1. S1 Se1 Sn1 (P2/m, No. 10): r2SCAN+rVV10 formation energy per atom -0.47 eV atom⁻¹
2. As4 Br1 K1 O6 (P6/mmm, No. 191): vdW-DF-cx formation energy per atom -1.37 eV atom⁻¹